DFT results

When orthorhombic KNbO$_{3}$ is calculated with r2SCANh, the calculated VBM–CBM gap is 3.33 eV.
When Fe$_{2}$CrVO$_{6}$ (#146) is calculated with r2SCAN, the FM stabilisation energy against the most favourable competing order is -214 meV per magnetic atom.
When Li$_{2}$Zn(CO$_{3}$)$_{2}$ (#148) is calculated with r2SCAN, the calculated VBM–CBM gap is 4.38 eV.
When chalcopyrite MnSiP$_{2}$ is calculated with r2SCAN+rVV10, the average volume per atom is 19.4 Å^3/atom.
We ran PBEsol on RbOH·2H$_{2}$O (#99) and found that its density ρ is 2.61 g/cm³.
When PbTaO$_{4}$ (#2) is calculated with r2SCAN+rVV10, the density ρ is 9.42 g/cm³, the energy above the convex hull of competing phases is 47 meV atom⁻¹ and the cohesive energy (E$_{coh}$) is 6.12 eV atom⁻¹.
When BeFeF$_{5}$ (#15) is calculated with r2SCAN+U, the max. atomic moment is 4.11 μ_B, the saturation magnetisation μ_0M_s is 0.00 T and the FM stabilisation energy against the most favourable competing order is -44.4 meV per magnetic atom.
When W$_{2}$N$_{3}$ (#115) is calculated with r2SCAN, the density ρ is 14.04 g/cm³, the cohesive energy (E$_{coh}$) is 6.40 eV atom⁻¹ and the density of states at the Fermi energy is 0.438 per eV per atom.
We ran r2SCAN on Pd$_{2}$ZnAl (#123) and found that its density ρ is 9.01 g/cm³, its energy above the convex hull of competing phases is 7 meV atom⁻¹, its cohesive energy (E$_{coh}$) is 4.07 eV atom⁻¹ and its density of states at the Fermi energy is 0.34 per eV per atom.
We ran r2SCAN on UCrC2 (Pnma) and found that its E$_{form}$ is -0.21 eV atom⁻¹.
When Nd$_{2}$CrN$_{2}$S (#59) is calculated with r2SCAN, the average volume per atom is 16.8 Å^3/atom.
We ran HSE06 on Ra2BiTaO6 (R32) and found that its average volume per atom is 16.4 Å^3/atom.
We ran PBEsol on Li4YbAs2 (R-3m) and found that its average volume per atom is 17.0 Å^3/atom.
When TlRu(SO$_{4}$)$_{2}$ (#148) is calculated with r2SCAN, the E$_{form}$ is -1.30 eV atom⁻¹.
When Na$_{2}$CoO$_{3}$ (#63) is calculated with r2SCAN, the average volume per atom is 15.7 Å^3/atom.
When C$_{2}$N$_{2}$S$_{2}$ (#5) is calculated with r2SCAN+D4, the average volume per atom is 18.9 Å^3/atom.